First-principles data

Formula; Symmetry; Functional; ΔEf [eV atom⁻¹]
Sc2ZrRh3; Cmmm; r2SCAN meta-GGA; -0.99